Calculated properties

## (0001) facet of LaF₃, ligand transfer F* + Ga(CH3)3 → CH3* + GaF(CH3)2, which hands CH3 to a top La atom (originally bonded to 9 F), in-plane supercell area: 1.33 nm2
transition-state theory on r2SCAN+rVV10 results
remark: this method missed its lab check on barriers; a higher saddle may lie on the way; a lower path may exist; the products lie above the transition state
log10(rate/s⁻¹) per free site, from the gas at 1 Torr and 150 °C: -9.6
log10(rate/s⁻¹) per free site, from the gas at 1 Torr and 250 °C: -8.0
log10(rate/s⁻¹) per free site, from the gas at 1 Torr and 350 °C: -6.8
log10 k (k in s⁻¹) at 150 °C, starting from the adsorbed state: -8.7
log10 k (k in s⁻¹) at 250 °C, starting from the adsorbed state: -4.7
log10 k (k in s⁻¹) at 350 °C, starting from the adsorbed state: -2.1

## solution-phase Si-Si bond oxidation of Si(SiH₃)F₂-SiH₃ (Si cluster model, oxidizer: H₂O₂, solvent: water), 2 extra explicit H2O, [etchant] = 1 M, multistep oxidation pathway
r2SCAN-D4/SMD//B3LYP-D4 results
remark: this method missed its lab check; in ωB97M-V/SMD it lies below a neighboring minimum, so is no barrier from that side
G(TS1) − G(separated reactants) for Si–O bond formation with H transfer at 25 °C: 26.3 kJ mol⁻¹

## amorphous In-Ga-Zn-O (In:Ga:Zn = 3:2:1), O atom (bonded to 3 In and 1 Zn at 2.02 to 2.21 Å), pristine structure from quench run 4
r2SCAN results
remark: such values missed their lab check; a learned potential made the glass
¹⁷O NMR quadrupolar coupling parameter C_Q: 1.58 MHz
η (EFG): 0.71

## cubic diamond (carbon), pair made of substitutional aluminum and substitutional tin (Al_C–Sn_C), most favourable atomic arrangement for each defect charge
HSE06 results
V_rel (q = 0): 23.7 Å^3
lowest (most negative or least positive) strain derivative of the formation energy among defect orientations, (001) biaxial tension, q = 0: -1278 meV/%
maximum dE_f/dε over defect orientations for biaxial tensile strain in the (001) plane, charge state 0: -1115 meV/%
strain derivative of the defect formation energy for uniaxial stress along [110] (tensile strain positive), charge state 0, minimum over defect orientations: -661 meV/%
highest slope of formation energy vs. tensile strain among defect orientations, uniaxial stress along [110], charge 0: -443 meV/%

## CaF2 (Fm-3m), La on Ca's site next to Na on Ca's site, charge 0, atom: F with 1 La at 2.34 Å, 2 Ca at 2.35 Å and 1 Na at 2.51 Å, 2.3 Å from the defect
PBEsol ΔSCF on r2SCAN geometries results
remark: such values missed their lab check, which had only other elements
F 1s core-level shift relative to the perfect crystal: 0.18 eV

## beta-gallium(III) oxide, pair made of aluminum replacing gallium and zinc replacing gallium (Al_Ga–Zn_Ga), charge 0, spin 1/2, on the Ga site with 4 O at a mean 1.84 Å and the Ga site with 6 O at a mean 2.00 Å, about C1 symmetry, nucleus: Zn with 4 O at 1.89 to 2.03 Å, part of the defect, 2.03 Å from the atom with the most spin
HSE06 results
CQ(⁶⁷Zn): 27.9 MHz
quadrupole asymmetry parameter: 0.45
Voronoi spin population of the atom: 0.003 electrons
atomic s spin population ρs (PAW sphere): -0.003 electrons
net p-electron spin within the atom's projector augmented-wave sphere: -0.005 electrons
d contribution to the site's PAW-sphere spin magnetisation: 0.011 electrons

## cubic InAl₃As₄ (P4̄3m), silicon at an interstitial site (Siᵢ), atomically ordered alloy
DD-RSH-CAM results
d_min(Si–Al), q = +2: 2.67 Å
d_min(Si–Al), q = 0: 2.32 Å
d_min(Si–Al), q = -2: 2.36 Å

## tetragonal VAl₃ (vanadium trialuminide) (I4/mmm), D022 structure, [100] tensile loading, all other stress components relaxed to zero
r2SCAN results
remark: run without spin, though a magnetic state lies lower at the highest stress; past the first instability in r2SCAN
elastic strain energy per atom under a tensile strain of 13.8%: 147.3 meV per atom
elastic strain energy per atom under a tensile strain of 15%: 170.5 meV per atom
elastic strain energy per atom under a tensile strain of 15.6%: 181.8 meV per atom
elastic strain energy per atom under a tensile strain of 16.2%: 192.4 meV per atom
elastic strain energy per atom under a tensile strain of 17.5%: 188.7 meV per atom

## substitutional Ni at the Si site 0.7 Å below the Si/Ti-terminated TiSi(210) surface, setting with a > c > b
r2SCAN+rVV10 on rescaled rev-vdW-DF2 geometries results
remark: the same calculation in rev-vdW-DF2 missed its lab check on pure metals
substitutional defect formation energy E_f (μ_Ni from ferromagnetic bulk Ni, μ_Si from bulk Si): 1.18 eV
segregation energy E_seg with respect to the same type of site at a depth of 5.0 Å (negative if this site is favoured): 0.24 eV

## hydroxylated wurtzite ZnO(0001) (5.6 bridging OH/nm²), surface Zn atom (bonded to 4 O; 1.3 Å below the adsorbate-free surface's top heavy atom; Zn-O 1.97 to 2.08 Å; one of 2 alike) beside reacted SiH4 (split into SiH3 (on O) and H (on Zn)), surface coverage 0.92 nm⁻²
r2SCAN on r2SCAN+rVV10 geometries results
remark: the slab has an unscreened polarization field; other products may be lower
net Bader charge of the zinc atom in the ground state: 1.29 e
net Bader charge of the core-ionized zinc atom, core-hole charge included: 1.86 e

## a regular Si-Si bond with added NH near the interface of SiO2 on Si0.5Ge0.5(001) strained to Si, 1.6 Å into the Si0.5Ge0.5 from interface 1
HSE06 results
remark: one site in one model
total spin moment in charge state 0: 0.00 μ_B

## α-cristobalite-phase SiO₂(101) with 4.9 surface Si-H species per nm², O atom (in OH; bonded to H, and to Si of the surface; accepting an H bond from O) of reacted O3 (split into OH (with H from the slab, on Si) and HO2 (with H from the slab, on Si)), surface coverage 0.61 nm⁻²
r2SCAN+rVV10 results
remark: other products may be lower
bond distance R(O–H): 0.96 Å
O–Si bond length to the surface: 1.64 Å
d(H···A) of the H-bond accepted from O: 2.03 Å
z − z(top heavy atom of the adsorbate-free surface): 1.0 Å

## amorphous In-Zn oxide (In:Zn = 2:1), O atom (bonded to 4 In; 2.71 Å from the defect) at an O vacancy holding two H (charge 0; as two H on metals; the missing O was bonded to 4 In; nearest metals In at 2.1 Å, In at 2.3 Å, In at 2.4 Å, In at 2.8 Å and Zn at 3.7 Å)
LAK on r2SCAN geometries results
remark: such values missed their lab check; a learned potential made the glass
¹⁷O NMR quadrupolar coupling parameter C_Q: -1.95 MHz

## bare W(110), surface W atom (bonded to 10 W, and to 2 C and Ru of the adsorbate; level with the adsorbate-free surface's top heavy atom) beside the adsorbed product of the step Ru(dmbd)(CO)3 → Ru(dmbd)(CO)2* + CO* (dmbd = 2,3-dimethylbutadiene), coverage 0.88 per nm²
PBEsol ΔSCF on r2SCAN+rVV10 geometries results
remark: its lab check passed, but had no case like this; the product may have lower forms
W 4f7/2 binding energy (referenced to the Fermi level, calibrated to one measured line): 31.23 eV
W 4f7/2 CLS relative to the substrate component: -0.16 eV

## hydroxylated monoclinic HfO2(-111), with 2.3 terminal OH and 2.3 bridging OH per nm², gain peak (mostly the antisymmetric deformation of CH3 bonded to C; the lower in wavenumber of 2 such) in the infrared difference spectrum (after less before, reacting groups only, field normal to the surface, 20 cm-1 line width) of the step O-H* + GaEt3 → O-GaEt2* + C2H6, 1.3 nm² cell
r2SCAN+rVV10 results
remark: not checked against measurements; the product may have lower forms
per-cell gain in infrared absorption intensity, given as that of one equally tall line: 3.0 km/mol

## (111) superlattice composed of the perovskites BaTiO₃ and BaZrO₃, 3 and 1 cation planes in turn, stress-free, space group Cm, pseudocubic axes a ≤ b ≤ c, single domain at 0 K and fixed strain
r2SCAN+rVV10 with PBEsol's Born charges and ε∞ results
remark: this method missed its lab check; functionals give different space groups; seems to include a switch that may be irreversible; the cell is polar, so this may be a frozen ferroelectric's response
out-of-plane εr between E = ±1 MV/cm: 148
induced P at 1 MV/cm across the layers, stiffer sense: 7.35 μC/cm²
Wst at 1 MV/cm out of plane, in the stiffer sense: 3.62 J/cm³
field-induced polarisation at E = 1 MV/cm out of plane, softer polarity: 18.71 μC/cm²
dielectric energy density at 1 MV/cm normal to the layers, softer field direction: 5.32 J/cm³